Computed values

1. O29W10 in #10, under +3.6% shear between [001] and [010]: r²SCAN shortest O–X distance (X in the first shell) 1.745 Å
2. Hf2ZrO in Cc: r²SCAN shortest O–X distance (X in the first shell) 2.235 Å, longest center-to-vertex distance in the O coordination polyhedron 2.274 Å
3. Cd2Mg3O8Zn3 in #8: r²SCAN shortest O–X distance (X in the first shell) 1.947 Å, longest center-to-vertex distance in the O coordination polyhedron 2.230 Å
4. GeO6Sr2V in #225, under +2.25% shear between [001] and [110]: r²SCAN (remark: doubtful) shortest O–X distance (X in the first shell) 1.874 Å, longest center-to-vertex distance in the O coordination polyhedron 1.960 Å
5. As2O8PbTi in #12: HSE06 shortest O–X distance (X in the first shell) 1.658 Å, longest center-to-vertex distance in the O coordination polyhedron 1.884 Å
6. AgO5Te2 in #15: r²SCAN+D3(BJ) (remark: doubtful) shortest O–X distance (X in the first shell) 1.866 Å
7. C8H8BrNO2 in #4: r²SCAN+D3(BJ) shortest O–X distance (X in the first shell) 1.227 Å, longest center-to-vertex distance in the O coordination polyhedron 1.436 Å
8. HfO5PbSi in #15: r²SCAN shortest O–X distance (X in the first shell) 1.637 Å, longest center-to-vertex distance in the O coordination polyhedron 1.996 Å
9. O4ScY in #8: HSE06 shortest O–X distance (X in the first shell) 1.445 Å, longest center-to-vertex distance in the O coordination polyhedron 2.279 Å
10. m-Nb12O29: r²SCAN shortest O–X distance (X in the first shell) 1.753 Å, longest center-to-vertex distance in the O coordination polyhedron 2.379 Å
11. SeO2 in Pmc21, +1.5% biaxial strain in the (100) plane, other dimensions held: HSE06+D3 (remark: doubtful: two programs disagree under rev-vdW-DF2) shortest O–X distance (X in the first shell) 1.616 Å
12. fergusonite gadolinium niobate: PBEsol shortest O–X distance (X in the first shell) 1.854 Å, longest center-to-vertex distance in the O coordination polyhedron 1.927 Å
13. θ-aluminum oxide: HSE06 shortest O–X distance (X in the first shell) 1.753 Å, longest center-to-vertex distance in the O coordination polyhedron 1.999 Å
14. C18H10Br2N2O4 in #14, P = 2 GPa: r²SCAN+D3(BJ) (remark: doubtful: the cell's symmetry or starting geometry may have kept it from a lower structure) shortest O–X distance (X in the first shell) 1.235 Å, longest center-to-vertex distance in the O coordination polyhedron 1.257 Å
15. O12Se3W in #5: HSE06 shortest O–X distance (X in the first shell) 1.725 Å, longest center-to-vertex distance in the O coordination polyhedron 1.912 Å
16. ZrMoWO8 in Cm: PBEsol shortest O–X distance (X in the first shell) 1.760 Å, longest center-to-vertex distance in the O coordination polyhedron 1.819 Å